Computed values

- cubic Laves phase CaAl₂, neutral vacant calcium site, 24-atom host supercell, Al-rich regime: LDA (remark: doubtful) defect formation enthalpy ΔHf 1.14 eV